Computed values

compound & symmetry & system & method & result \\
\hline
O$_{5}$Si$_{2}$Sr & Cmce & temp. 600 K & DFT (r2SCAN) & median speed of heat-carrying phonons along the highest-κ direction 2.9 km/s; median τ$_{ph}$ (heat carriers, highest-κ direction) 1.1 ps \\
ZrCuSiAs-type AsLaMnO & - & temp. 600 K & DFT (r2SCAN) & median speed of heat-carrying phonons along the lowest-κ direction 1.9 km/s; median phonon scattering time for heat-carrying modes in the direction of poorest heat conduction 28 ps \\
Cl$_{2}$In$_{2}$O$_{5}$Ra$_{3}$ & I4/mmm & temp. 300 K & DFT (r2SCAN) & median speed of heat-carrying phonons along the lowest-κ direction 1.4 km/s; median phonon scattering time for heat-carrying modes in the direction of poorest heat conduction 42 ps \\
AlInSe$_{3}$ & Cmc2$_{1}$ & temp. 600 K & r2SCAN+rVV10 & median speed of heat-carrying phonons along the lowest-κ direction 1.5 km/s; median phonon scattering time for heat-carrying modes in the direction of poorest heat conduction 32 ps \\